Calculated properties

Task: estimate the ωB97M-V//ωB97X-D3(BJ) result for gaseous Mo(CO)4(PH3) (name: tetracarbonyl(phosphine)molybdenum) (remark: not checked against measurements).
Answer: vertical ionization energy 7.69 eV, vertical electron affinity 1.25 eV, adiabatic electron affinity 1.42 eV and anion vertical detachment energy 1.74 eV

Task: estimate the r2SCAN result for the point defect V_As in gallium arsenide (GaAs) (charge +1, atom: Ga with 3 As at 2.50 to 2.60 Å and 1 Ga at 3.01 Å, 2.0 Å from the defect) (remark: the vacancy's electrons may be shared out unevenly).
Answer: Bader charge of Ga (ground state) 0.43 e and change in the Bader charge of Ga (from the perfect crystal) -0.24 e

Q: What does CCSD(T)//PBE0-D3(BJ) give for the gas-phase reaction AlMe2(NHiPr) → AlMe2(NH2) + propene (remark: not checked against measurements)?
A: The activation enthalpy at 298 K (one step) is 306.0 kJ/mol.

Q: What does r2SCAN+rVV10 give for the point defect Pb_W in 2H-WS₂?
A: The distance from the Pb atom to its nearest neighbour, S (charge -1) is 2.57 Å, the displacement of the Pb atom from the lattice site (charge -1) is 0.08 Å, the distance from the Pb atom to its nearest neighbour, S (charge -2) is 2.57 Å and the displacement of the Pb atom from the lattice site (charge -2) is 0.13 Å.

Task: estimate the PBEsol result for a (110)-stacked superlattice of MgO and BeO, both in the sodium chloride structure (2/2 stacking of cation planes, fully relaxed cell, P1 symmetry, pseudocubic setting a ≤ b) (remark: not checked against measurements; the rock-salt cell is probably only metastable).
Answer: lattice constant a 4.093 Å, lattice constant b 4.096 Å, lattice constant c 4.297 Å, volume per formula unit 17.94 Å³ and largest deviation of a cell angle from 90° 4.0 degrees

Q: What does transition-state theory on HSE06-D3(BJ)//r2SCAN+rVV10 with a ωB97M-V cluster correction give for the reaction Ge2H6(g) → GeH3* + GeH3* (dissociative adsorption) at the two atoms of one dimer (bare Si and bare Si) on H-terminated Si₀.₂₅Ge₀.₇₅(001)-(2×1) apart from the reaction site (surface supercell of 2.51 nm²) (remark: r2SCAN+rVV10 missed its lab check on barriers; a lower path may exist; one random arrangement of the alloy)?
A: The log10 of the rate of crossing the barrier in s⁻¹ (from the gas at 1 Torr, per free site, 300 °C) is -0.7, the log10 of the rate of crossing the barrier in s⁻¹ (from the gas at 1 Torr, per free site, 400 °C) is -0.4, the log10 of the rate of crossing the barrier in s⁻¹ (from the gas at 1 Torr, per free site, 500 °C) is -0.1, the log10 of the rate constant of crossing the barrier in s⁻¹ (from the adsorbed state, 300 °C) is 5.1, the log10 of the rate constant of crossing the barrier in s⁻¹ (from the adsorbed state, 400 °C) is 6.2 and the log10 of the rate constant of crossing the barrier in s⁻¹ (from the adsorbed state, 500 °C) is 7.0.

Task: estimate the optB88-vdW//rev-vdW-DF2 result for SiCl₃* on Rh(111) (remark: the same calculation in rev-vdW-DF2 missed its lab check).
Answer: formation energy (against HCl(g), SiH4(g) and H2(g)) -4.27 eV

Task: estimate the PBEsol + non-self-consistent spin-orbit coupling on rescaled r2SCAN geometries result for a free-standing 0.43 nm thick (0001) film of tungsten carbide (WC) [P6̄m2, hexagonal] (3 atomic planes thick, tungsten outermost on each side).
Answer: density of states at the Fermi level 0.380 states/(eV atom)

Q: What does r2SCAN on r2SCAN+rVV10 geometries give for an In atom (in C2H6InO3; bonded to 2 O and C, and to 2 O of the surface) of the adsorbed product of the step O-InMe2* + O3 → O-InMe(OOOMe)* (earlier: InMe3 binds at O-H and loses Me as CH4) on α-cristobalite SiO2(101) with 4.9 single silanols per nm² (coverage 0.61 per nm²) (remark: the product may have lower forms)?
A: The Bader charge of In (ground state) is 1.67 e, the Bader charge of In (with the core hole, counting its charge) is 2.10 e and the adsorbate's gain of Bader electrons with the core hole (which overstates the charge transfer) is 0.20.

Task: estimate the r2SCAN on r2SCAN+rVV10 geometries result for germanium substituted on the zirconium site at the 180° domain wall on (010) in ferroelectric Pca2_1 ZrO₂ (defect at (0, 0, 0) of the nonpolar prototype cell, charge state 0, one per 54 Å² of a wall that preserves the tetragonal pattern and polar-layer registry and moves with each O staying in its cation tetrahedron) (remark: not checked against measurements).
Answer: barrier for the same area of wall without the defect 0.056 eV

Q: What does r2SCAN+rVV10 give for w-AlN:B with B at 4.17% of cation sites (uniform switching path through layered-hexagonal, (0001) film, ε_biax = +1%, one quasirandom Al₄₆B₂N₄₈ cell)?
A: The volume per cation site (at the transition state) is 18.55 Å³, the c/a ratio (at the transition state) is 1.420 and the calculated band gap (at the transition state) is 4.02 eV.

Q: What does r2SCAN with a full core hole give for an O atom (neighbours In at 2.07 Å (which has 6 O), In at 2.12 Å (6 O), In at 2.21 Å (6 O), Zn at 2.30 Å (5 O)) in amorphous indium gallium zinc oxide with an atomic ratio of In:Ga:Zn = 10:1:1 (non-defective cell, melt-quench realization 3, spectrum broadened by 1 eV, photon energies calibrated using the experimental ZnO peak) (remark: not checked against measurements; a learned potential made the glass)?
A: The peak cross-section of the O K-edge absorption (1st of 2 peaks) is 1.02 Mb and the peak cross-section of the O K-edge absorption (2nd of 2 peaks) is 0.79 Mb.

Task: estimate the ωB97M-V//ωB97X-D3(BJ) result for gas-phase elimination of an atomic chlorine anion from SiCl(OSiH₃)⁻ to leave Si(OSiH₃) (remark: not checked against measurements).
Answer: dissociation energy at 0 K 1.76 eV

Q: What does r2SCAN+rVV10 give for an Ir adatom on Mo(110) (remark: this method missed its lab check on barriers)?
A: The hopping diffusion barrier in the easiest direction is 0.794 eV.

Q: What does r2SCAN+rVV10 give for the reaction Cl(g) → Cl(surface) on Cl-covered Pd(110) at a coverage of 1.2 Cl atoms/nm², starting from the clean surface (cell area 0.86 nm²) (remark: this method missed its lab check; its electronic state is in doubt; r2SCAN+rVV10's magnetism here may be an artefact)?
A: The mean reaction energy (from zero up to this coverage) is -3.52 eV.

Q: What does LDA give for HfO₂ (polar orthorhombic, Pca2_1) co-doped with Al on 6.25% and Ti on 3.12% of cation sites, with charge-compensating vacancies on 1.56% of the O sublattice (fully relaxed, single Hf₂₉Al₂TiO₆₃ SQS) (remark: not checked against measurements)?
A: The mean optical permittivity is 5.11.

Task: estimate the r2SCAN + Boltzmann transport with a constant relaxation time result for HfCuSi2 [P4/nmm] (r2SCAN structure) (remark: this method missed its lab check on Hall coefficients for a constant mean free path).
Answer: ordinary weak-field Hall coefficient at 295 K (negative if electron-like) (field along a) 4.59 ×10⁻¹⁰ m³/C, ordinary weak-field Hall coefficient at 295 K (negative if electron-like) (field along c) 0.383 ×10⁻¹⁰ m³/C and ordinary weak-field Hall coefficient at 295 K (negative if electron-like) (averaged over directions) 3.19 ×10⁻¹⁰ m³/C

Task: estimate the r2SCAN+rVV10 result for a single Au adatom on θ-TaN(0001), with a full layer of NH in the places of the next N (not reacted with the substrate) (remark: this method missed its lab check; the program warned about an electronic state; the slab's magnetism may be an artefact; an idealized termination).
Answer: binding energy against the free atom (positive if bound) 1.32 eV

Q: What does RPBE on r2SCAN+rVV10 geometries give for one ruthenium atom on an unsupported 1H-WSe₂ monolayer with a pair of selenium vacancies stacked directly above one another in the two faces (remark: not checked against measurements; leaving the opening costs more)?
A: The barrier to pass through the sheet from where it lands is 2.05 eV.

Task: estimate the scalar-relativistic LDA result for an isolated pair of neutral Rh and Os atoms (lowest electronic state found, relative to the separate atoms) (remark: not checked against measurements).
Answer: interaction energy (0.9 Å apart) 394.3 eV and interaction energy (1 Å apart) 234.2 eV

Task: estimate the r2SCAN+rVV10 result for the etch step ClF3(g) → Cl (on 1 Si) + 2 F (each on 1 Si) + F (on 2 Ni) (ClF3 breaking its Cl-F bond) on bare NiSi(010) slab (Miller indices referred to the Pnma cell with b shortest) (cell area 1.13 nm²) (remark: not checked against measurements; no saddle was found; the surface is metastable, as it has a lower form).
Answer: activation barrier (from the start of the path) 0.00 eV

Q: What does HSE06 give for Au on Si's site next to N on Si's site in diamond cubic Si [Fd-3m] (charge +1, spin 1/2, about C1 symmetry, nucleus: Si with 4 Si at 2.35 to 2.36 Å, 3.76 Å from the atom with the most spin) (remark: the isotropic part lacks core polarization)?
A: The principal ²⁹Si hyperfine value (smallest in size) is -11.8 MHz, the principal ²⁹Si hyperfine value (middle in size) is -12.5 MHz and the principal ²⁹Si hyperfine value (largest in size) is -26.5 MHz.

Q: What does r2SCAN-D4/SMD//B3LYP-D4 give for the aqueous HO₂⁻ etch step that breaks the Si-O bond of the SiO₂ model cluster Si(OSiH₃)₃-OH but not the etchant's O-O bond (plus 3 explicit H2O, etchant conc. 1 M, proceeding associatively) (remark: this method missed its lab check)?
A: The Gibbs energy barrier at 25 °C (largest rise from the reactants or any minimum reached first) is 73.2 kJ/mol and the log10 of the Eyring rate per bond in s⁻¹ (25 °C, 1 mol/L of etchant) is 0.0.

Q: What does rev-vdW-DF2 give for the reaction Ir(acac)(CO)2* + O* → Ir(CO)2* + CH3C(O)2CHC(CH3)O* on Ir(211) (acac: acetylacetonate) (remark: this method missed its lab check; the saddle is only one stage's, and another may be higher; DFT didn't follow the whole path; the saddle is mainly another motion than the bond's breaking)?
A: The activation barrier from the separately adsorbed reactants is 2.27 eV.

Q: What does PBEsol (partly with r2SCAN force constants) + T-matrix and Boltzmann transport give for the point defect Er_Si in 4H-SiC [P6₃mc, hexagonal] (4H, Si(k) site, q = -1, defect concentration 1×10²⁰ cm⁻³, free-carrier scattering neglected) (remark: the same calculation in r2SCAN missed its lab check on dopants that give free carriers; the defect's scattering is probably a little low; from a small supercell, whose images affect the defect strongly)?
A: The mean phonon-defect scattering rate (2 THz) is 10 ns⁻¹, the mean phonon-defect scattering rate (3 THz) is 1100 ns⁻¹, the mean phonon-defect scattering rate (4 THz) is 97 ns⁻¹, the mean phonon-defect scattering rate (6 THz) is 63 ns⁻¹, the mean phonon-defect scattering rate (8 THz) is 86 ns⁻¹ and the mean phonon-defect scattering rate (12 THz) is 84 ns⁻¹.

Q: What does rev-vdW-DF2//r2SCAN+rVV10 give for the reaction BuSH → SBu* + H* (by S-H scission, with the H going to the surface's O; BuSH = butanethiol) on (2×1) oxygen-covered W(110) surface (½ ML in threefold sites) (supercell area of 1.13 nm²) (remark: r2SCAN+rVV10 missed its lab check on barriers)?
A: The activation barrier (from the adsorbed state) is 0.39 eV and the transition-state energy (relative to the separated reactants) is -0.84 eV.

Q: What does r2SCAN give for Mn on Hf's site in monoclinic HfO2 [P21/c] (net spin 4 μB at charge +1 and 3 μB at charge 0) (remark: the spin is unsure; one charge would lose its carrier to a band; from an extrapolated curve; such values missed their lab check)?
A: The relaxation energy (charge +1, from the geometry of charge 0) is 0.73 eV and the Huang Rhys factor (charge +1, from the geometry of charge 0) is 22.

Q: What does rev-vdW-DF2 give for N adatom overlayer on Al/Rh-terminated RhAl(110) (A = 1.01 nm²) (remark: the surface itself rearranges)?
A: The work function (5.9 per nm²) is 4.79 eV, the mean Bader charge per adsorbate (5.9 per nm²) is -1.73 e, the work function (7.9 per nm²) is 4.63 eV, the mean Bader charge per adsorbate (7.9 per nm²) is -1.74 e, the work function (9.9 per nm²) is 4.85 eV and the mean Bader charge per adsorbate (9.9 per nm²) is -1.71 e.

Q: What does r2SCAN with half a core hole give for an O atom (neighbours In at 2.17 Å (which has 6 O), In at 2.18 Å (5 O), In at 2.19 Å (5 O), In at 2.24 Å (6 O)) in amorphous In-Ga-Zn oxide (In:Ga:Zn = 2:1:1) (defect-free, quenched sample 3, 1 eV broadening, energy scale calibrated to ZnO's measured peak) (remark: such values missed their lab check; a learned potential made the glass)?
A: The onset of the O K-edge absorption (where the cross-section reaches 0.25 Mb) is 531.39 eV, the centroid of the O K-edge absorption (over 528 to 548 eV) is 538.46 eV, the peak energy of the O K-edge absorption (1st of 3 peaks) is 533.2 eV, the peak energy of the O K-edge absorption (2nd of 3 peaks) is 535.0 eV and the peak energy of the O K-edge absorption (3rd of 3 peaks) is 539.1 eV.

Task: estimate the r2SCAN with HSE06 band edges + a polaron self-interaction correction result for the point defect Zn_Sc in ordered Sc₀.₁₂₅Al₀.₈₇₅N [Cm, monoclinic] (chemically ordered alloy, growth conditions giving the lowest formation energy, Δμ(Zn) = 0 eV, Δμ(Sc) = -3.33 eV with respect to elemental Zn and Sc) (remark: the host itself is unstable; the chemical potentials are unsure; not checked against measurements).
Answer: formation energy with Fermi level at valence band top (charge 0) 1.22 eV

Q: What does ωB97M-V//r2SCAN+rVV10 give for TiBr4 adsorbed on a-Si₃N₄ with 4.3 NH₂/nm² and 4.3 NH/nm² (supercell area of 1.16 nm²) (remark: not checked against measurements; includes a surface proton's move; one patch of a glass that a learned potential made; the slab has a lower form)?
A: The molecular adsorption energy (negative if bound) is -1.95 eV.

Task: estimate the r2SCAN result for Mg on Al's site at the threading mixed (a+c) dislocation in aluminum nitride (AlN) [P6₃mc, hexagonal] (1/3⟨11-23⟩(11̄00) slip system, dislocation line along [0001], lowest-energy core configuration found, 1 defect per 10.0 Å of dislocation length).
Answer: distance from Mg to its nearest atom (at the core, charge -1) 2.1 Å, Löwdin charge of Mg (at the core, charge -1) 1.63 e, distance of its best site from the core's centre (charge -1) 3.8 Å and excess Voronoi volume of its best site in the clean core (charge -1) 15.1 %